Simulation summary

At the r2SCAN+rVV10 level, SnPb3I2Br6 (space group C2/m) shows a 5p orbital population per I atom (occupied states) of 5.3, a centre of gravity of the occupied I 5p states with respect to the top of the valence band of -1.58 eV, a 4p orbital population per Br atom (occupied states) of 5.4 and a centre of gravity of the occupied Br 4p states with respect to the top of the valence band of -2.20 eV.
At the r2SCAN level, NiMoP2 (space group P6_3/mmc) shows a bulk modulus B0 of 200 GPa.